Crystal & Space group & Case & Functional & Result \\
\hline
ordered Sn$_{0.5}$Ge$_{0.5}$ & Fmmm, no. 69 & sheared by +1.5% between the [010] and [100] axes & DFT (PBE) & average nearest-neighbor distance ⟨d$_{NN}$⟩ 2.729 angstrom; minimum distance from Ge to its nearest neighbors 2.598 angstrom; longest center-to-vertex distance in the Ge coordination polyhedron 2.860 angstrom \\
Al$_{3}$Ag & C2/m, no. 12 & +1.6% biaxial strain parallel to (001), zero out-of-plane strain & DFT (PBEsol) & average nearest-neighbor distance ⟨d$_{NN}$⟩ 2.773 angstrom; minimum distance from Al to its nearest neighbors 2.757 angstrom; longest center-to-vertex distance in the Al coordination polyhedron 2.969 angstrom \\
V$_{3}$O$_{2}$F$_{4}$ & Pmn2$_{1}$, no. 31 & cell parameters taken from Mn$_{3}$O$_{2}$F$_{4}$ & DFT (PBE) & average nearest-neighbor distance ⟨d$_{NN}$⟩ 1.982 angstrom; V-site bond length averaged over the 6 nearest neighbours 2.059 angstrom \\
ordered Si$_{0.5}$Ge$_{0.375}$Sn$_{0.125}$ & Pm, no. 6 & +1.5% biaxial strain parallel to (100), zero out-of-plane strain & DFT (PBE) & average nearest-neighbor distance ⟨d$_{NN}$⟩ 2.456 angstrom; minimum distance from Sn to its nearest neighbors 2.606 angstrom; longest center-to-vertex distance in the Sn coordination polyhedron 2.657 angstrom \\
Sn3Ge3N8 & Pm & -2.25% biaxial strain in the (001) plane, other dimensions held & DFT (PBEsol) & average nearest-neighbor distance ⟨d$_{NN}$⟩ 1.897 angstrom; minimum distance from Sn to its nearest neighbors 1.977 angstrom; longest center-to-vertex distance in the Sn coordination polyhedron 2.105 angstrom \\
ordered Sn$_{0.5}$Ge$_{0.25}$Si$_{0.25}$ & Pmm2, no. 25 & +1% biaxial strain parallel to (001), zero out-of-plane strain & DFT (LDA) & average nearest-neighbor distance ⟨d$_{NN}$⟩ 2.546 angstrom; minimum distance from Sn to its nearest neighbors 2.592 angstrom; longest center-to-vertex distance in the Sn coordination polyhedron 2.751 angstrom \\
1T-HfSe$_{2}$ & - & sheared by +1.5% between the [11$\bar{2}$0] and [0001] axes & PBE+D3(BJ) & average nearest-neighbor distance ⟨d$_{NN}$⟩ 2.665 angstrom; minimum distance from Se to its nearest neighbors 2.665 angstrom; longest center-to-vertex distance in the Se coordination polyhedron 2.667 angstrom \\
NiK$_{2}$O$_{2}$ & I4/mmm, no. 139 & -3.6% biaxial strain parallel to (001), zero out-of-plane strain & DFT (PBEsol) & average nearest-neighbor distance ⟨d$_{NN}$⟩ 2.083 angstrom; minimum distance from K to its nearest neighbors 2.684 angstrom; longest center-to-vertex distance in the K coordination polyhedron 2.688 angstrom \\
SnSi6C7 & R3m & +2.4% uniaxial strain along [0001], other dimensions held & DFT (PBEsol) & average nearest-neighbor distance ⟨d$_{NN}$⟩ 1.924 angstrom; minimum distance from Si to its nearest neighbors 1.870 angstrom; longest center-to-vertex distance in the Si coordination polyhedron 1.930 angstrom \\
NiPt$_{2}$Fe$_{3}$ & P4/mmm, no. 123 & cell parameters taken from Fe$_{3}$Co$_{2}$Ni & DFT (PBEsol) & average nearest-neighbor distance ⟨d$_{NN}$⟩ 2.381 angstrom; Pt-site bond length averaged over the 14 nearest neighbours 2.636 angstrom \\
ReMo$_{2}$S$_{5}$Se & P3m1, no. 156 & sheared by +3.6% between the [1$\bar{1}$00] and [0001] axes & PBE+D3(BJ) & average nearest-neighbor distance ⟨d$_{NN}$⟩ 2.407 angstrom; minimum distance from Se to its nearest neighbors 2.517 angstrom; longest center-to-vertex distance in the Se coordination polyhedron 2.523 angstrom \\
ZnPbPAs & P3m1 & on the lattice of ZnSnPAs & DFT (PBEsol) & average nearest-neighbor distance ⟨d$_{NN}$⟩ 2.444 angstrom; Pb-site bond length averaged over the 4 nearest neighbours 2.642 angstrom \\
corundum-type Ta$_{2}$Mg$_{4}$O$_{9}$ & - & +3% biaxial strain parallel to (11$\bar{2}$0), zero out-of-plane strain & DFT (r2SCAN) & average nearest-neighbor distance ⟨d$_{NN}$⟩ 1.986 angstrom; minimum distance from Ta to its nearest neighbors 1.911 angstrom; longest center-to-vertex distance in the Ta coordination polyhedron 2.158 angstrom \\
ordered Sc$_{0.5}$In$_{0.5}$N & P3m1, no. 156 & -3% biaxial strain parallel to (0001), zero out-of-plane strain & DFT (PBEsol) & average nearest-neighbor distance ⟨d$_{NN}$⟩ 2.069 angstrom; minimum distance from N to its nearest neighbors 2.056 angstrom; longest center-to-vertex distance in the N coordination polyhedron 2.136 angstrom \\
ordered Sn$_{0.2}$Ge$_{0.8}$ & R3m, no. 160 & +2.4% biaxial strain parallel to (010), zero out-of-plane strain & DFT (PBE) & average nearest-neighbor distance ⟨d$_{NN}$⟩ 2.573 angstrom; minimum distance from Ge to its nearest neighbors 2.534 angstrom; longest center-to-vertex distance in the Ge coordination polyhedron 2.743 angstrom \\
ordered Si$_{0.5}$Ge$_{0.5}$O$_{2}$ & I4$_{1}$md, no. 109 & ε = +2% along [001], all other strain components zero & DFT (PBEsol) & average nearest-neighbor distance ⟨d$_{NN}$⟩ 1.807 angstrom; minimum distance from Ge to its nearest neighbors 1.883 angstrom; longest center-to-vertex distance in the Ge coordination polyhedron 1.902 angstrom \\